Formula  Symmetry  System  Theory  Average DOS within approximately ±0.4 eV of the Fermi level [states/eV per atom]
CaRu$_4$Sn$_6$  I-42m, tetragonal  $\mathrm{Bi_{Sn}}$ (site 1 of 2), 1 out of 18  r2SCAN  0.569